Computed values

1. KRhSe2 (space group R3m), (11-20) surface, 3.8 Å film: r2SCAN meta-GGA calculated energy gap 0.0 eV
2. CaNiSi2 (space group P63/mmc), (11-20) surface, 7.7 Å film: HSE06 hybrid DFT mean density of states in a window of roughly ±0.2 eV centred on E_F 0.284 states/eV per atom